RPBE//rev-vdW-DF2 predicts that WOF4 adsorbed on W(110) (remark: the same calculation in rev-vdW-DF2 missed its lab check) has an energy of adsorption (negative = exothermic) of -1.44 eV and a formation energy w.r.t. W(s) + HF(g) + H$_2$O(g) + H$_2$(g) of -3.52 eV.